Calculated properties

compound & case & theory & remark & result \\
\hline
reaction Ru(dmpd)2* → Ru(dmpd)* + dmpd* on Ru(10-15) precovered with 1.2 dmpd per nm² & 1.69 nm² cell, dmpd: 2,4-dimethylpentadienyl & optB88-vdW//rev-vdW-DF2 & the same calculation in rev-vdW-DF2 missed its lab check on clean surfaces' barriers; an adsorbed state may be short-lived; a lower path may have been missed; the saddle is mainly another motion than the bond's breaking; DFT didn't follow the whole path & forward barrier E$_{a}$,fwd, referenced to the adsorbed reactant 0.10 eV \\
the reaction MoO2Cl2* → MoO2Cl* + Cl* on Si-terminated tetragonal MoSi2(112) precovered with 6.5 CH3 per nm² & 1.24 nm² cell & r2SCAN+rVV10//rev-vdW-DF2 & the same calculation in rev-vdW-DF2 missed its lab check on clean surfaces' barriers; the surface itself rearranges; the layer rearranges into a higher form than its reference, and a lower one may exist; it may split as it lands; the layer has a lower arrangement that the search missed; may include a further rebuilding of the surface & forward barrier E$_{a}$,fwd, referenced to the adsorbed reactant 0.20 eV \\
the reaction NiCpN* → Ni(Cp)* + N* on Al-terminated Ni2Al3(10-11) & - & RPBE//rev-vdW-DF2 & - & forward barrier E$_{a}$,fwd, referenced to the adsorbed reactant 0.33 eV \\
reaction Ru(dmbd)(CO)3* → Ru(CH3C(CH)C(CH2)CH3)(CO)3* + H* on Al/Ru-terminated RuAl(110) & dmbd: 2,3-dimethylbutadiene & r2SCAN+rVV10//rev-vdW-DF2 & the same calculation in rev-vdW-DF2 missed its lab check; the slab's lower magnetic state isn't used & forward barrier E$_{a}$,fwd, referenced to the adsorbed reactant 0.26 eV; TS energy vs. gas-phase reactant -3.32 eV \\
reaction AlH3(N(CH3)3)* → AlH2(N(CH3)3)* + H* on Al-terminated Al3Ta(110) precovered with 7.2 CH3 per nm² & cell cross-section 1.4 nm^2 & rev-vdW-DF2 & this method missed its lab check on clean surfaces' barriers; an adsorbed state may be short-lived; the layer has a lower arrangement that the search missed; only an estimate, as no saddle converged & forward barrier E$_{a}$,fwd, referenced to the adsorbed reactant 0.10 eV \\
the reaction SiH3Cl* → SiH2Cl* + H* on Si-terminated IrSi(011) (axes b < a < c) precovered with 5.1 F per nm² & 1.57 nm² cell & optB88-vdW//rev-vdW-DF2 & the same calculation in rev-vdW-DF2 missed its lab check on clean surfaces' barriers; it may split as it lands & forward barrier E$_{a}$,fwd, referenced to the adsorbed reactant 0.13 eV \\
loss of one H atom from adsorbed CH$_{3}$CH to the Rh(100) surface, leaving CH$_{3}$C* and H* & - & r2SCAN+rVV10//rev-vdW-DF2 & the same calculation in rev-vdW-DF2 missed its lab check & forward barrier E$_{a}$,fwd, referenced to the adsorbed reactant 0.03 eV \\
reaction dmap* → CH3N(CH3)CH2C(CH3)O* + H* on Ni/Si-terminated NiSi(111) precovered with 10.4 O per nm² & 1.16 nm² cell, dmap: 1-dimethylamino-2-propoxide & r2SCAN+rVV10//rev-vdW-DF2 & the same calculation in rev-vdW-DF2 missed its lab check on clean surfaces' barriers; the surface itself rearranges; the layer rearranges into a lower form than its reference; the layer has a lower arrangement that the search missed; counts from the reactant's rearranged layer; the search may have missed a lower arrangement of the layer; may include a further rebuilding of the surface & forward barrier E$_{a}$,fwd, referenced to the adsorbed reactant 1.89 eV \\